Cr₃TiTa₂P₃ (Amm2) was studied in r²SCAN, where its theoretical density equals 9.373 g/cc, its mean NN distance equals 2.408 Å, its cell parameter a equals 3.270 Å, its lattice constant b equals 11.16 Å, its c-axis lattice parameter equals 6.394 Å and its Ta–neighbour distance averaged over the 11 closest atoms equals 2.685 Å. GeSi4C2 (Cm) was studied in LDA, where its electronic DOS in a window of about ±0.4 eV centered on the Fermi energy equals 0.178 states/eV per atom. The (001) face of Zn₅AuNi₆ (P2/m) (6.2 Å thick) was studied in BEEF-vdW (remark: doubtful: it includes the strain energy of another functional's geometry), where its surface energy σ equals 1.48 J/m². Within rVV10, a freestanding sheet of VTi₂Se₆ (C2/m) (number of layers: 1) is found to have an electronic DOS in a window of about ±0.2 eV centered on the Fermi energy of 0.516 states/eV per atom, a spin polarization P close to the Fermi level of 67.17 % and a highest spin moment of any atom of 1.131 Bohr magnetons. The (100) face of Ni₃Sr₂ (Immm) (6.3 Å thick) was studied in r²SCAN, where its work function Φ equals 2.73 eV. Within r²SCAN, the (001) face of CrTi₄N₅ (I4/mmm) (10.4 Å thick) (remark: not the ground state) is found to have a mean NN distance of 2.066 Å, a z_max − z_min of the slab's atomic positions of 8.511 Å and a shortest interatomic contact of 2.024 Å. S-site N in Sc₅Sb₃S (P3̄1m) (1 out of 6) was studied in HSE06, where its electronic DOS in a window of about ±0.4 eV centered on the Fermi energy equals 0.538 states/eV per atom. The (110) surface of Mg2PdAu8 (C2/m) (3.9 Å film) was studied in HSE06 (remark: doubtful: the cells may differ in a second way, such as a distortion that only some of them made, so their differences needn't come from the stated change), where its work function Φ equals 4.38 eV.